First-principles data

Within LDA, LiO3Ta in Pnma, No. 62 (remark: doubtful: it includes the strain energy of another functional's geometry) is found to have an E − E(R3c) of 107.3 meV/atom.